cubic barium difluoride(111) in Fm-3m, 10.8 Å film by PBEsol => EA 1.1 eV
disilicon dinitride oxide(110) in Cmc2_1, 9.4 Å film by PBEsol => EA 3.1 eV
Ge4SSeTe2(010) in Cm, 8.0 Å film by HSE06@PBE => EA 3.8 eV
TiGeO4(010) in Cmmm, 9.6 Å film by PBEsol => EA 6.7 eV
CdZnNBr(11-20) in R3m, 6.9 Å film by PBE => EA 4.7 eV
SnSi2CGe2(100) in Imm2, 3.8 Å film by PBEsol => EA 4.2 eV
ZrSeTe in R3m, free-standing 2D crystal, 2 layers by PW91 => EA 5.3 eV
Sc4AlInN6(010) in Cmmm, 20.2 Å film by PBE => EA 3.4 eV
In5P4As in I-4m2, (100) surface, 6.4 Å film by r2SCAN => EA 4.5 eV
InAl2P3(010) in Imm2, 5.9 Å film by r2SCAN => EA 5.2 eV
TlBiSeTe(11-20) in R3m, 4.4 Å film by r2SCAN => EA 3.5 eV
WSSe, free-standing 2D crystal by HSE06 (remark: doubtful) => EA 3.3 eV
Pt4TeS3Se4, free-standing 2D crystal by RPBE (remark: doubtful) => EA 4.1 eV
In2AlP3(010) in Imm2, 12.2 Å film by PBEsol => EA 4.1 eV
strontium hafnium oxide(001) in Pnma, 5.7 Å film by r2SCAN => EA 1.7 eV
Hf4SeS7, sheet by PBEsol => EA 5.2 eV
ordered Mg0.5Zn0.5O(11-20) in R-3m, 9.0 Å film by PBE0@PBE => EA 3.0 eV
hexagonal-diamond germanium(10-11), 10.7 Å film, hydrogen-capped by r2SCAN => EA 3.6 eV
rock-salt magnesium selenide(001) in Fm-3m, 8.2 Å film by r2SCAN => EA 3.1 eV
ordered Zr0.5Ti0.5O2(100) in Pmma, 9.7 Å film by r2SCAN0 => EA 3.2 eV
ScYO3(100) in C2/m, 11.6 Å film by LDA => EA 2.5 eV
Ga2NP(11-20) in P3m1, 7.1 Å film by PBE => EA 4.3 eV
MgZn2O3(010) in Imm2, 14.5 Å film by r2SCAN => EA 4.2 eV
Ga2AlAs2Sb(11-20) in P3m1, 8.2 Å film by HSE06 => EA 3.8 eV